Calculated properties

The reaction O-Hf(MeCp)2(OMe)* + H2O → O-Hf(MeCp)2(OH)* + MeOH (co-reactant's ligand exchange; following O-H* + Hf(MeCp)2Me(OMe) → O-Hf(MeCp)2(OMe)* + CH4; the grafted Hf is bonded to one O of the surface) on α-cristobalite SiO2(101) with 4.9 single silanols per nm² (1.63 nm² cell) was studied in ωB97M-V//r2SCAN+rVV10 (remark: not checked against measurements), where its adsorption energy before reaction (negative if bound) equals -0.68 eV, its energy of the separated products relative to the separated reactants equals 0.11 eV, its reaction energy ΔE, separated reactants → separated products, at the most favorable site found equals -0.03 eV, its ΔE_rxn from the separated reactants to the adsorbed products, prior to desorption equals -0.09 eV and its E_des (product) equals 0.19 eV.
Within rev-vdW-DF2//r2SCAN+rVV10, the etch step (*Si)2(*SiF)SiF + HF(g) → (*Si)2SiF2 + *SiHF (HF breaking the Si-Si dimer bond; biaxially strained by -2%) on Si(100)-(2×1), with one F on each dimer atom (1.14 nm² cell) (remark: not checked against measurements) is found to have a reactant adsorption energy (negative if bound) of -0.34 eV and an energy of reaction (infinitely separated reactants to product) of -1.35 eV.